DFT results

PBEsol gives a neutral P vacancy (9-fold site) in Fe$_6$P$_4$Zr (P$\bar{6}$m2) (33-atom host supercell) an electronic DOS in a window of about ±0.4 eV centered on the Fermi energy of 0.764 states/eV per atom, a spin polarization around the Fermi energy of -18.44 %, a M$_{tot}$ per cell of 8.148 μB and a maximum spin magnetic moment on a single atom of 1.837 μB.
r2SCAN predicts that Pb substituting for Sb in half-Heusler RuSbZr (1 out of 8) has an electronic DOS in a window of about ±0.4 eV centered on the Fermi energy of 1.060 states/eV per atom.
HSE06 predicts that a neutral Ca vacancy in CaCuF$_6$ (R$\bar{3}$) (32-atom host supercell) has an electronic DOS in a window of about ±0.4 eV centered on the Fermi energy of 0.211 states/eV per atom, a spin polarization around the Fermi energy of 91.84 %, a M$_{tot}$ per cell of 2 μB and a maximum spin magnetic moment on a single atom of 1.207 μB.
mBEEF gives La substituting for Hf (13-fold site) in Hf$_5$Te$_4$ (I4/m) (10% La substitution) an electronic DOS in a window of about ±0.4 eV centered on the Fermi energy of 0.657 states/eV per atom.
PBEsol predicts that C$_3$Mo$_2$Zr$_2$ (P$\bar{1}$) has an electronic DOS in a window of about ±0.4 eV centered on the Fermi energy of 0.446 states/eV per atom.
PBEsol gives Bi substituting for Mg in AlB2-type magnesium diboride (P6/mmm) (6.25% Bi substitution) an electronic DOS in a window of about ±0.4 eV centered on the Fermi energy of 0.220 states/eV per atom.
HSE06 predicts that Sc substituting for Y (next to 1 Bi, 2 P and 3 Te) in BiP$_2$Te$_3$Y$_6$ (P$\bar{1}$) (1 out of 18) has an electronic DOS in a window of about ±0.4 eV centered on the Fermi energy of 0.279 states/eV per atom.
PBEsol gives a neutral Sb vacancy (4-fold site) in NiRh$_4$Sb$_3$Sr$_2$ (P$\bar{4}$m2) (30-atom host supercell) an electronic DOS in a window of about ±0.4 eV centered on the Fermi energy of 0.851 states/eV per atom, a spin polarization around the Fermi energy of -5.08 %, a M$_{tot}$ per cell of 1.107 μB and a maximum spin magnetic moment on a single atom of 0.332 μB.
PBEsol predicts that a neutral Mg vacancy (12-fold site) in CuMg$_3$Sc$_4$ (P4/mmm) (32-atom host supercell) has an electronic DOS in a window of about ±0.4 eV centered on the Fermi energy of 1.154 states/eV per atom.
WC gives Pd$_3$Pt$_{12}$Ru (P4/mmm) an electronic DOS in a window of about ±0.4 eV centered on the Fermi energy of 1.516 states/eV per atom.
PBEsol gives Sr5Al6 (P-6m2) an electronic DOS in a window of about ±0.4 eV centered on the Fermi energy of 0.618 states/eV per atom.
PBEsol predicts that Hf substituting for Nb in NbW2 (Fd-3m) (1 in 8) has an electronic DOS in a window of about ±0.4 eV centered on the Fermi energy of 0.903 states/eV per atom.